Calculations on the (100) surface of MgNiIn (space group Pnma) (12.8 Å film) with HSE12s+SOC (remark: doubtful: it includes the strain energy of another functional's geometry) yield a surface energy of 1.1 J m⁻².
Calculations on the (010) surface of PbCd2Se3 (space group C2/c) (18.5 Å film) with DFT (PBEsol) yield a surface energy of 0.4 J m⁻².
Calculations on the (11-20) surface of Nb4AlGeC2 (space group P-6m2) (4.7 Å film) with hybrid DFT (HSE06) (remark: doubtful) yield a density of states within about 0.2 eV of the Fermi energy of 0.260 states/eV per atom.
With DFT (PBEsol), we obtain for Mo substituting for Cr in quaternary Heusler CrFeCoGa (space group F-43m) (1 in 8) a substitution energy of 0.0 eV.
With DFT (r2SCAN), we obtain for the (010) surface of CuGeSiP3 (space group Cm) (3.7 Å film) a ⟨d_NN⟩ of 2.211 Å, a z_max − z_min of the slab's atomic positions of 2.753 Å and a minimum interatomic distance of 2.176 Å.
With r²SCAN+rVV10, we obtain for palladium at the zinc position (Pd_Zn) in ilmenite-type zinc metagermanate (1 in 8) a net spin magnetic moment per cell of 2 Bohr magnetons and a largest local magnetic moment (spin contribution) of 1.348 Bohr magnetons.
Calculations on the (10-11) surface of Ti2Au2C (space group R-3m) (10.5 Å film) with BEEF-vdW yield a calculated energy gap of 0.0 eV.
Calculations on Ru₅Pt₃ (space group Cmm2) with DFT (PBEsol) yield a density of states within about 0.4 eV of the Fermi energy of 1.187 states/eV per atom.
Calculations on MnAg₃S₄ (100) (space group I4̄2m) (5.6 Å film) with hybrid DFT (HSE06) yield a net magnetization of 0.2 Bohr magnetons per atom.
Calculations on the (110) surface of Sc2RhPd (space group P4/mmm) (4.5 Å film) with vdW-DF-cx yield a density of states within about 0.2 eV of the Fermi energy of 0.599 states/eV per atom.
With DFT (LDA), we obtain for a (101̄0)-oriented surface of silver aluminum diselenide (AgAlSe₂) (space group R3̄m) (4.3 Å film) (remark: doubtful) a work function of 5.4 eV.
With DFT (PBEsol), we obtain for Ba₅Mg₄Ga (101) (space group P4/mmm) (8.1 Å film) a work function of 2.7 eV.
Calculations on Nb₈Ir (110) (space group I4/mmm) (20.5 Å film) with DFT (PBEsol) yield a density of states within about 0.2 eV of the Fermi energy of 0.826 states/eV per atom.
With PET-OMat-S (machine-learned potential), we obtain for MgScNiCu (space group F-43m) a lowest zone-center optical phonon frequency (negative if imaginary) of 100.0 cm-1.
With PET-MAD-S 1.6 (machine-learned potential), we obtain for silver at the platinum position (Ag_Pt) in Mg₄IrPtAl₂ (space group P6̄m2) (1 in 4) a substitution energy of 2.5 eV.
Calculations on neutral antisite gold on the strontium sublattice (Au_Sr) in Sr₂PtAuN (space group P4/mmm) (30-atom cell) with DFT (PBEsol) yield a density of states within about 0.4 eV of the Fermi energy of 0.406 states/eV per atom.
Calculations on a neutral hydrogen interstitial (Hᵢ) in Y₂MnNiO₆ (space group C2/m) (40-atom cell) with GAM yield a net spin magnetic moment per cell of 21 Bohr magnetons and a largest local magnetic moment (spin contribution) of 3.146 Bohr magnetons.
Calculations on a neutral Zr vacancy (site 3 of 3) in Zr3Ta5C8 (space group Cm) (48-atom cell, from the pure elements) with MACE-MPA-0 (machine-learned potential) yield a defect formation energy of 6.5 eV.
With r²SCAN+rVV10, we obtain for silver at the nickel position (Ag_Ni) in ScNi₂B (space group P3₂12) (1 in 18) a substitution energy of 1.7 eV.
Calculations on InGa₃N₂As₂ (112̄0) (space group P3m1) (9.1 Å film) with DFT (PBEsol) yield an electron affinity (EA) of 4.5 eV.
With DFT (PBEsol), we obtain for nickel at the gold position (Ni_Au) in LaPdAuIn (space group R3m) (1 in 8) a substitution energy of 0.6 eV.
With WC, we obtain for TaSbO₅ (space group Pmc2₁) (remark: doubtful: it includes the strain energy of another functional's geometry) a formation energy per atom of -2.0 eV atom⁻¹.
With DFT (PBEsol), we obtain for lutetium at the strontium position (Lu_Sr) (site 1 of 2) in Sr₆S₅Se (space group C2/m) (1 in 24) (remark: doubtful) a substitution energy of 0.7 eV.
With DFT (PBEsol), we obtain for Hf₂MnAu₉ (space group P4/mmm) a volume of 18 Å^3/atom.